alpha-PbO2-type TiO2, +0.5% uniaxial strain along [001] | Buckingham (force field) (remark: without LO-TO splitting) | highest phonon wavenumber at q = 0 (without LO–TO splitting) 843 cm^-1; vs measured: unstrained TiO2 (rutile, P42/mnm): highest zone-centre phonon 826 cm⁻¹ (Raman-active B2g mode)
tetragonal NiIrSi2 (P4mm, No. 99) | r2SCAN | electronic density of states near the Fermi level (within about 0.2 eV) 0.367 states/eV per atom | average Fermi velocity 4.755 10⁵ m/s
trigonal SnHfSe4 (P-3m1, No. 164) | PBE (remark: doubtful: it includes the strain energy of another functional's geometry) | heat of formation -0.8 eV per atom
trigonal Sc2Ge2Te5 (P-3m1, No. 164), -1.5% biaxial strain in the (0001) plane | rev-vdW-DF2 | strain component in the direction normal to (0001) 1.097 %
tetragonal Sn2FeNb5 (I4/mcm, No. 140) | PBE | volume per atom 18 Å³ per atom
WMoGeSi3 (Amm2), -2.25% uniaxial strain along [010], other dimensions held | PBE | average nearest-neighbor distance 2.597 Å | shortest Ge nearest-neighbour distance 2.611 Å | first-shell Ge bond distance (max.) 2.674 Å
trigonal ZnMgO2 (P3m1, No. 156), +1% biaxial strain in the (0001) plane | PBEsol | strain component in the direction normal to (0001) -1.208 %
rock-salt HfN (Fm-3m, No. 225), on the lattice of ScN | PW91 | C44 119.2 GPa | isotropic Poisson ratio (VRH) 0.263 | longitudinal sound speed in the polycrystalline material 6.057 km/s | transverse sound velocity v_t of the polycrystalline aggregate 3.433 km/s | Debye temperature from elastic constants 503.5 K; vs measured: unstrained HfN (Fm-3m): Debye temperature 421 K (calorimetric); unstrained HfN (cubic, Fm-3m): Poisson's ratio 0.25; unstrained HfN (rock salt, Fm-3m): C44 150 GPa